DFT results

aqueous [Cu(HS)(H₂O)₄]⁺ ion, square pyramidal, doublet; ligand, in any protonation state: sulfide; B3LYP-D4/C-PCM with 12 explicit outer waters; mean bond length from Cu to HS 2.333 Å; mean bond length from Cu to water 2.115 Å; number of hydrogen bonds donated to the outer waters 8; number of hydrogen bonds accepted from the outer waters 2